Simulation summary

When a Cr_V center (site 2 of 2) in V2TaTiC4 [P2/c, #13] (12.5% Cr-doped) is calculated with PBE, the a is 5.233 Å, the b is 6.071 Å, the unit-cell edge length c is 5.254 Å, the ⟨dNN⟩ (dopant site, 6-fold coordination) is 2.112 Å and the ΔV/V (per-atom volumes) is -0.191 %.